Computed values

## amorphous InGaZnO4 (cooled at 3 K/ps), O atom (bonded to 2 In, 1 Ga and 1 Zn at 1.84 to 2.34 Å), defect-free, quenched sample 4
LAK on r2SCAN geometries results
remark: such values missed their lab check; a learned potential made the glass; the sign means little, as η is near 1
electric quadrupole coupling constant C_Q of the O-17 nucleus: -2.13 MHz